MgCdTe2 (R3m), (11-20) slab, 9.2 Å thin film
functional: HSE06
calculated band gap: 2.69 eV

Ba2La4As3N2 (I4/mmm), (101) slab, 14.3 Å thin film
functional: r²SCAN
calculated band gap: 0.00 eV

Mo6Cr7 (R-3m), (10-11) slab, 12.3 Å thin film
functional: HSE06
calculated band gap: 0.00 eV

InGa2Al2B3P8 (P2)
functional: r²SCAN
calculated band gap: 0.93 eV